First-principles data

Formula & Symmetry & System & Method & Result \\
\hline
Sc0.75Mn0.25S & Fm-3m & random alloy & DFT (r2SCAN) & mean nearest neighbour distances (Sc–S) 2.61 Å; mean nearest neighbour distances (Mn–S) 2.58 Å \\
CdSi$_{0.625}$Ge$_{0.375}$P$_{2}$ & I$\bar{4}$2d & substitutionally disordered alloy & DFT (r2SCAN) & mean nearest neighbour distances (Ge–P) 2.33 Å; mean nearest neighbour distances (Si–P) 2.26 Å \\
Hf0.925Si0.075O2 & P21/c & random alloy & DFT (r2SCAN) & mean nearest neighbour distances (Hf–O) 2.15 Å; mean nearest neighbour distances (Si–O) 2.05 Å \\
ZnGe0.25Si0.75P2 & I-42d & random alloy & DFT (r2SCAN) & mean nearest neighbour distances (Ge–P) 2.32 Å; mean nearest neighbour distances (Si–P) 2.26 Å \\
LaY$_{0.125}$V$_{0.875}$O$_{3}$ & P2$_{1}$/c & substitutionally disordered alloy & r²SCAN+U & mean nearest neighbour distances (V–O) 2.03 Å; mean nearest neighbour distances (Y–O) 2.19 Å \\
YTi0.375Al0.625O3 & Pnma & random alloy & r²SCAN+U & mean nearest neighbour distances (Ti–O) 2.03 Å; mean nearest neighbour distances (Al–O) 1.93 Å \\
Sr$_{1.5}$Ca$_{0.5}$N & R$\bar{3}$m & substitutionally disordered alloy & r²SCAN+rVV10 & mean nearest neighbour distances (Ca–N) 2.43 Å; mean nearest neighbour distances (Sr–N) 2.59 Å \\
Mo0.25Ta0.75Se2 & P63/mmc & random alloy & r²SCAN+rVV10 & mean nearest neighbour distances (Mo–Se) 2.56 Å; mean nearest neighbour distances (Ta–Se) 2.59 Å \\
CaV0.875Zr0.125O3 & Pnma & random alloy & r²SCAN+U & mean nearest neighbour distances (V–O) 1.94 Å; mean nearest neighbour distances (Zr–O) 2.06 Å \\
YCr$_{0.25}$Mn$_{0.75}$O$_3$ & Pnma & random solid solution & r²SCAN+U & mean nearest neighbour distances (Cr–O) 2.00 Å; mean nearest neighbour distances (Mn–O) 2.02 Å \\
CuGaTe1.25Se0.75 & I-42d & random alloy & r²SCAN+rVV10 & mean nearest neighbour distances (Cu–Te) 2.55 Å; mean nearest neighbour distances (Cu–Se) 2.42 Å; mean nearest neighbour distances (Ga–Te) 2.62 Å; mean nearest neighbour distances (Ga–Se) 2.46 Å \\
Y0.5La1.5O3 & Ia-3 & random alloy & DFT (r2SCAN) & mean nearest neighbour distances (Y–O) 2.32 Å; mean nearest neighbour distances (La–O) 2.44 Å \\
Sr$_{4}$Hf$_{1.429}$Ti$_{1.571}$O$_{10}$ & I4/mmm & substitutionally disordered alloy & DFT (r2SCAN) & mean nearest neighbour distances (Hf–O) 2.06 Å; mean nearest neighbour distances (Ti–O) 1.97 Å \\
LaIn$_{0.5}$Y$_{0.5}$O$_{3}$ & Pnma & substitutionally disordered alloy & DFT (r2SCAN) & mean nearest neighbour distances (Y–O) 2.25 Å; mean nearest neighbour distances (In–O) 2.19 Å \\
TaCo$_{1.5}$Ir$_{1.5}$ & Pm$\bar{3}$m & substitutionally disordered alloy & DFT (r2SCAN) & mean nearest neighbour distances (Ta–Ir) 2.70 Å; mean nearest neighbour distances (Ta–Co) 2.66 Å; mean nearest neighbour distances (Ir–Ir) 2.71 Å; mean nearest neighbour distances (Ir–Co) 2.67 Å; mean nearest neighbour distances (Co–Co) 2.66 Å \\
Lu2Ru0.75Sn1.25O7 & Fd-3m & random alloy & DFT (r2SCAN) & mean nearest neighbour distances (Ru–O) 2.00 Å; mean nearest neighbour distances (Sn–O) 2.04 Å \\